Formula; Case; Theory; Calculated direct band gap [eV]; measured
pyrochlore indium germanate; ε_biax = +2% in the (001) plane; r2SCAN meta-GGA; 1.671; unstrained In2Ge2O7 (C2/m): band gap = 4.43 eV